Calculated properties

Cu₃AsS₂Se₂ in C2, no. 5 was studied in r²SCAN, where its energy of formation equals -0.25 eV/atom.
Sc₂SiO₂ in I4/mmm, no. 139 was studied in r²SCAN, where its density of states within about 0.4 eV of the Fermi level equals 0.225 states/eV per atom and its highest zone-centre vibration of the computed cell equals 724.8 cm⁻¹.
Within HSE06, NbRuRhAl in I4̄m2, no. 119 (with the lattice vectors of NbRuNiAl) (remark: without LO-TO splitting) is found to have a top optical phonon of 362 cm-1.
Cd₂SnO₄ in C2/m, no. 12 was studied in r²SCAN (remark: without LO-TO splitting), where its top optical phonon equals 650 cm-1.
Within TPSS, CaAl2Se4 in Cccm is found to have a calculated smallest direct gap of 3.339 eV.
Within HSE06, Ti₃TaC in Pm3̄m, no. 221 is found to have a lowest optical phonon at the zone centre (negative if imaginary) of 99.80 cm⁻¹.
Within r²SCAN, Ta2Al3Si in Fmmm is found to have a density of states within about 0.2 eV of the Fermi level of 0.279 states/eV per atom.
Within HSE06, BSi₂P in I4̄2d, no. 122 is found to have a hole mass (harmonic mean over directions) of 0.293 m_e.
Within HSE06, MoZr₂TiN₄ in Cmmm, no. 65 is found to have a volume of 10.8 Å³/atom.
HfAuZn₄ in P6/mmm, no. 191 was studied in PBEsol, where its density of states within about 0.2 eV of the Fermi level equals 0.356 states/eV per atom, its shear modulus (Hill average) equals 49.55 GPa, its Young's modulus (Hill average) equals 131.3 GPa, its elastic constant C11 equals 216.9 GPa, its elastic constant C12 equals 80.84 GPa and its elastic constant C13 equals 81.15 GPa.
Within r²SCAN, Al3Ga2N4As in R3m is found to have a volume of 13.3 Å³/atom.
NaAsS₂ in C2/c, no. 15 was studied in AM05, where its hole mass (harmonic mean over directions) equals 1.153 m_e.
Within PBEsol, HfW₂N₂ in Immm, no. 71 (remark: without LO-TO splitting) is found to have a top optical phonon of 581 cm-1.
Within SevenNet-l3i5 (machine-learned potential), LaFe₂SiP in I4mm, no. 107 is found to have a shear modulus (Hill average) of 54.12 GPa, a Young's modulus (Hill average) of 139.1 GPa, an elastic constant C11 of 251.3 GPa, an elastic constant C12 of 98.71 GPa, an elastic constant C13 of 87.38 GPa and an elastic constant C33 of 89.22 GPa.
Ga5P3Se3 in Pmm2 was studied in rSCAN, where its volume equals 22.6 Å³/atom.
Within MACE-MPA-0 (machine-learned potential), HfSnSe4 in Cmmm is found to have a volume of 27.1 Å³/atom.
Within PBEsol, AgSn₂ in Fm3̄m, no. 225 (with the lattice vectors of CuSn₂) (remark: without LO-TO splitting) is found to have a top optical phonon of 158 cm-1.
Al5P2As2Sb in R3m was studied in PBEsol, where its volume equals 23.0 Å³/atom.
BaZnS₂O₈ in R3̄, no. 148 was studied in r²SCAN (remark: without LO-TO splitting), where its top optical phonon equals 1158 cm-1.
In₄SSe in C2/m, no. 12 ((001) in-plane biaxial strain of -1%) was studied in HSE06, where its density of states within about 0.2 eV of the Fermi level equals 0.261 states/eV per atom, its energy relative to the unstrained cell equals 0.569 meV/atom and its mean in-plane stress, positive in tension equals -0.360 GPa.
In₂Ga₃P₂Bi₃ in R3m, no. 160 was studied in HSE06 (remark: doubtful: it includes the strain energy of another functional's geometry), where its energy of formation equals -0.08 eV/atom.
tetragonal SrTiO₃ was studied in LAK (remark: doubtful: it includes the strain energy of another functional's geometry), where its energy of formation equals -3.51 eV/atom. In the lab, SrTiO3 (Pm-3m) shows a formation enthalpy of -1672.4 kJ/mol (298 K).
Within HSE06, Mg₃ZnSn₂O₈ in R3̄m, no. 166 is found to have a calculated smallest direct gap of 3.108 eV.
BiTaSe₄ in I4₁/a, no. 88 was studied in HISS+SOC, where its calculated smallest direct gap equals 0.889 eV and its hole mass (harmonic mean over directions) equals 0.544 m_e.
Within PBEsol, lithium niobate-type ZnGeO₃ is found to have a highest zone-centre vibration of the computed cell of 713.7 cm⁻¹.
BaRh₂Sn in R3̄m, no. 166 was studied in PBEsol, where its energy of formation equals -0.42 eV/atom.
Within r²SCAN, Cd₅S₂Se₂Te in Imm2, no. 44 is found to have a mean electron mass of 0.11 m_e.
Y₆C₂NO₃ in C2/m, no. 12 (under 6 GPa) was studied in HSE06, where its density of states within about 0.4 eV of the Fermi level equals 0.116 states/eV per atom.
Within r2SCAN+rVV10, Sc3Co in P63/mmc (on the lattice of Sc3Sn) (remark: doubtful: the cells may be in different spin or electronic states, so their differences needn't come from the stated change) is found to have a density of states within about 0.2 eV of the Fermi level of 1.635 states/eV per atom.
CaPb₄Se₅ in I4/m, no. 87 was studied in r2SCAN+rVV10+SOC, where its energy of formation equals -0.91 eV/atom.
Within r²SCAN, La₂LuSnN in P4/mmm, no. 123 is found to have an energy of formation of -1.10 eV/atom.
Pb₄Cd₂Se₃Te₃ in Cm, no. 8 was studied in r²SCAN, where its hole mass (harmonic mean over directions) equals 0.218 m_e.